Formula; Case; Functional; Remark; Result
Ge(100)-(2×1) with 0.5 ML SH and 0.5 ML H, one of each per dimer, every SH on the same side of the dimer row; reaction S-H* + WF6 → S-WF5* + HF (first ligand exchange), 1.28 nm² simulation cell; transition-state theory on HSE06-D3(BJ)//r2SCAN+rVV10 with a ωB97M-V cluster correction; r2SCAN+rVV10 missed its lab check on barriers; "log10 of the rate constant of crossing the barrier in s⁻¹ (from the adsorbed state, 300 °C) 1.3; log10 of the rate constant of crossing the barrier in s⁻¹ (from the adsorbed state, 400 °C) 2.6"
NH2/NH-terminated β-Si3N4(0001) (6.0 NH2/nm², 6.0 NH/nm²); etch step (*N)2(*NH)Si(SH) + HF(g) → (*N)2(*NH)SiF + H2S(g) (HF replacing SH), lateral cell size: 1.50 nm²; transition-state theory on r2SCAN+rVV10; this method missed its lab check on barriers; "log10 of the rate constant of crossing the barrier in s⁻¹ (from the adsorbed state, 25 °C) -22.2; log10 of the rate constant of crossing the barrier in s⁻¹ (from the adsorbed state, 250 °C) -7.3; log10 of the rate constant of crossing the barrier in s⁻¹ (from the adsorbed state, 600 °C) 0.7"
SiO2(101) (α-cristobalite, 4.9 single silanols/nm²); "reaction O-AlMe2* + iPrOH → O-AlMe(OiPr)* + CH4 (co-reactant's ligand exchange; following O-H* + AlMe3 → O-AlMe2* + CH4; the grafted Al is bonded to one O and one OH of the surface), computational cell spanning 1.63 nm^2"; transition-state theory on rev-vdW-DF2//r2SCAN+rVV10; r2SCAN+rVV10 missed its lab check on barriers; "log10 of the rate constant of crossing the barrier in s⁻¹ (from the adsorbed state, 100 °C) 3.3; log10 of the rate constant of crossing the barrier in s⁻¹ (from the adsorbed state, 200 °C) 5.3; log10 of the rate constant of crossing the barrier in s⁻¹ (from the adsorbed state, 300 °C) 6.6; log10 of the rate constant of crossing the barrier in s⁻¹ (from the adsorbed state, 400 °C) 7.6"